First-principles data

tiemannite (HgSe) (ε_biax = +1.2% in the (111) plane) was studied in PBEsol, where its lowest ω_opt(Γ) (< 0 if imaginary) equals 123.1 1/cm. trigonal ordered GaP0.5As0.5 [P3m1] (lattice parameters set to In2PAs values) was studied in PET-OMAD-S (machine-learned potential), where its lowest ω_opt(Γ) (< 0 if imaginary) equals 72.08 1/cm. Within MACE-MPA-0+D3(BJ) (machine-learned potential), rhombohedral ScGa3O6 [R3] is found to have a lowest ω_opt(Γ) (< 0 if imaginary) of 154.5 1/cm. orthorhombic Nb5MoN6 [Amm2] was studied in PET-OMAD-S (machine-learned potential), where its lowest ω_opt(Γ) (< 0 if imaginary) equals 159.0 1/cm. orthorhombic Zn2CdO3 [Cmc21] (ε_biax = +1% in the (001) plane) was studied in PET-OMat-S+D3(BJ) (machine-learned potential), where its lowest ω_opt(Γ) (< 0 if imaginary) equals 74.66 1/cm. Within r²SCAN, FePI [Pmn21] (on the lattice of FeAsI) is found to have a lowest ω_opt(Γ) (< 0 if imaginary) of 84.40 1/cm. Within MACE-MPA-0+D3(BJ) (machine-learned potential), trigonal Ga2AlP3 [P3m1] (ε_biax = +2.4% in the (0001) plane) is found to have a lowest ω_opt(Γ) (< 0 if imaginary) of 49.69 1/cm. orthorhombic TaWMo2 [Cmm2] was studied in PBEsol, where its lowest ω_opt(Γ) (< 0 if imaginary) equals 101.8 1/cm. trigonal ordered Mg0.25Zn0.75O [P3m1] (ε_biax = +2.4% in the (11-20) plane) was studied in r²SCAN, where its lowest ω_opt(Γ) (< 0 if imaginary) equals 71.35 1/cm. rhombohedral RuNiSi4 [R-3m] was studied in MACE-MPA-0 (machine-learned potential), where its lowest ω_opt(Γ) (< 0 if imaginary) equals 59.23 1/cm. Within PBEsol, orthorhombic ordered Cd0.5Zn0.5O [Pmc21] is found to have a lowest ω_opt(Γ) (< 0 if imaginary) of 51.95 1/cm. trigonal TiSiC2 [P3m1] (under uniaxial strain of -3% in the [0001] direction, other dimensions fixed) was studied in PBE, where its lowest ω_opt(Γ) (< 0 if imaginary) equals 102.8 1/cm, its relative permittivity εr (electronic contribution, averaged over directions) equals 12.53 and its direction-averaged n(0) equals 3.539. Within GFN1-xTB (tight binding), trigonal GaAl2As3 [P3m1] is found to have a lowest ω_opt(Γ) (< 0 if imaginary) of 43.27 1/cm. orthorhombic Hf2TiNbN4 [Cmmm] was studied in SevenNet-0 (machine-learned potential), where its lowest ω_opt(Γ) (< 0 if imaginary) equals -80.51 1/cm. hexagonal Co2OS [P-6m2] (under 10 GPa) was studied in PBEsol, where its lowest ω_opt(Γ) (< 0 if imaginary) equals 170.3 1/cm. Within vdW-DF, rhombohedral Rh2S3 [R-3c] (under 1.5 GPa) is found to have a lowest ω_opt(Γ) (< 0 if imaginary) of 145.7 1/cm. Within LDA, trigonal ordered GaAs0.5Sb0.5 [P3m1] is found to have a lowest ω_opt(Γ) (< 0 if imaginary) of 47.05 1/cm. Within revPBE, hexagonal-diamond Ge [P63/mmc] (ε_[11-20] = +1%, uniaxial) is found to have a lowest ω_opt(Γ) (< 0 if imaginary) of 52.73 1/cm. Within PET-OMat-S (machine-learned potential), rhombohedral ordered Ga0.5Al0.5P [R3m] is found to have a lowest ω_opt(Γ) (< 0 if imaginary) of 74.39 1/cm. orthorhombic Cd3CSe [Pmmm] was studied in SevenNet-l3i5 (machine-learned potential), where its lowest ω_opt(Γ) (< 0 if imaginary) equals -49.81 1/cm. Within PBE+rVV10L, trigonal ordered In0.5Al0.5N [P3m1] is found to have a lowest ω_opt(Γ) (< 0 if imaginary) of 142.1 1/cm. tetragonal Ca2AsH [P4/mmm] was studied in PET-OMAD-S (machine-learned potential), where its lowest ω_opt(Γ) (< 0 if imaginary) equals 55.57 1/cm. An isolated sheet of LaTe3 (lattice parameters set to ThTe3 values) was studied in PET-OMat-S (machine-learned potential), where its lowest ω_opt(Γ) (< 0 if imaginary) equals 16.12 1/cm. Within SevenNet-l3i5 (machine-learned potential), monoclinic Ga5AlN6 [Cm] is found to have a lowest ω_opt(Γ) (< 0 if imaginary) of 137.2 1/cm.